Simulation summary

According to HISS, monoclinic SiH₂Br₂ in C2/c (at 4 GPa) has a calculated VBM–CBM gap of 6.43 eV.

According to rMS-RPBEl, monoclinic Sn₂S₃Se in C2/m (+2% biaxial strain in the (001) plane) has a calculated direct gap E_g,dir of 1.196 eV.

At the DFT (r2SCAN) level, orthorhombic VSnS₃Se in Ima2 (+1% biaxial strain in the (001) plane) shows a net magnetization of 0.19 μB/atom.

According to HISS, monoclinic In₄Sn₃PbTe₄ in Pm has a calculated VBM–CBM gap of 0.32 eV.

According to DFT (r2SCAN), monoclinic Ni₇Sn₃ in C2/m has an E_form of -0.08 eV atom⁻¹.

According to r2SCAN+SOC, HfFeBC in P4/nmm (+4.5% biaxial strain in the (001) plane, other dimensions held) (remark: not the ground state) has a calculated VBM–CBM gap of 0.00 eV.

According to DFT (r2SCAN), Ta6PdPt in Pm-3 (-1.6% uniaxial strain along [111]) has a density of states N(E) averaged over approximately E_F ± 0.2 eV of 0.995 states/eV per atom, an E_strained − E_unstrained of 3.039 meV atom⁻¹ and an applied uniaxial stress (σ > 0 for tension) of -3.521 GPa.

At the MS0 level, triclinic C₂₂H₁₂S₄ in P-1 (at 1 GPa) (remark: doubtful) shows a CBM effective mass of 3.68 m0.

At the DFT-PBEsol level, tetragonal Pb₂SnTiO₆ in P4/mmm shows a calculated VBM–CBM gap of 1.80 eV.

According to TASK, Ac2SeTeH2 in P-3m1 (remark: doubtful) has a harmonic mean of the directional hole effective masses of 1.188 m0.

At the DFT (r2SCAN) level, cubic BaSrNiVO₆ in F-43m shows an E_form of -2.43 eV atom⁻¹.

According to rev-vdW-DF2, Ir5Co in C2/m (spins parallel) has a volume of 13.8 Å³ per atom.

According to PET-OMat-S (machine-learned potential), tetragonal Fe₅BGe₂ in I4/mcm (remark: without LO-TO splitting) has a highest-frequency Γ mode without LO–TO splitting of 468 1/cm.

At the LDA (VWN) level, MgTiCdGa in Pmmm shows a calculated VBM–CBM gap of 0.00 eV.

At the DFT (r2SCAN) level, rhombohedral TaCo₃ in R-3m shows an E_form of -0.07 eV atom⁻¹.

At the DFT-PBEsol level, tetragonal SrMg₂Ag₂ in I4/mmm shows a density ρ of 4.837 g/cm3, an average distance from each atom to its closest neighbor of 2.911 Å, a cell length a of 4.381 Å, a c-axis lattice parameter of 12.59 Å and an avg. NN distance at the Ag site (5 neighbors) of 2.803 Å.

At the DFT-PBEsol level, Mn2Ni4SiGe in P4/mmm shows a bulk modulus of 190 GPa.

According to DFT (LDA), trigonal Co₃Ni₅Sn₄ in P3m1 has a density of states N(E) averaged over approximately E_F ± 0.4 eV of 1.000 states/eV per atom, a spin polarization P close to the Fermi level of -18.78 % and a largest on-site spin moment of 0.580 μ_B.

According to DFT (r2SCAN), orthorhombic PdNiCuIn in Pmmm has a volume of 14.1 Å³ per atom.

According to r2SCAN-L, orthorhombic ScZr₂Au₃Al₃ in Amm2 has a calculated VBM–CBM gap of 0.00 eV.

According to DFT (LDA), monoclinic Ti₁₀PdPt in C2/m has a calculated VBM–CBM gap of 0.00 eV.

According to DFT (r2SCAN), tetragonal Ba₂MoO₅ in I4mm has an E_form of -2.77 eV atom⁻¹.

At the MGGAC level, monoclinic Sr₂BiSbO₄BrCl in Pm shows a calculated VBM–CBM gap of 4.19 eV.

According to DFT-PBEsol, CuNbO3 in P21/c (-1% biaxial strain in the (001) plane) has a median of the energy distribution of optical transitions of 3.305 eV, an E_strained − E_unstrained of 1.824 meV atom⁻¹ and a direction-averaged in-plane stress σ_ip (positive for tension) of -2.473 GPa.